Simulation summary

Co2GeNb2Si (P-4m2) (under uniaxial strain of +2.4% in the [001] direction) was studied in r²SCAN (remark: doubtful), where its effective mass of electrons equals 0.22 m_e.
Within r²SCAN, tin disulfide (Fd-3m) (+1.2% shear, axes [001] and [110]) is found to have an effective mass of electrons of 0.42 m_e.
Within LDA, AlO6Pb2Ta (P4/mmm) (remark: doubtful) is found to have an effective mass of electrons of 0.40 m_e.
Within mBJ, Mg3WN4 (C2/m) (-0.5% biaxial strain in the (001) plane) is found to have an effective mass of electrons of 1.49 m_e.
B2InO6Tl (R-3) was studied in r²SCAN, where its effective mass of electrons equals 0.46 m_e.
Within PBEsol, Sr3As2 (R-3c) is found to have an effective mass of electrons of 0.16 m_e.
CuLuO2 (R-3m) was studied in TPSS, where its effective mass of electrons equals 0.62 m_e.
Within LDA, B2 barium oxide is found to have an effective mass of electrons of 0.42 m_e. In experiments on BaO (phase not stated), the electron mass is 0.86 m_e (500 to 700 K, polaron, Hall mobility).
Within PBEsol, ZnC2N2S2 (C2/c) is found to have an effective mass of electrons of 1.12 m_e.
Ga2In4SSe5 (P3m1) (P = 4 GPa) was studied in HSE06+D3, where its effective mass of electrons equals 0.13 m_e.
C2N2Se3 (Pnma) (P = 3 GPa) was studied in r²SCAN+D3(BJ), where its effective mass of electrons equals 0.61 m_e.
Within r²SCAN, As3Ga4InP2 (Imm2) is found to have an effective mass of electrons of 0.07 m_e.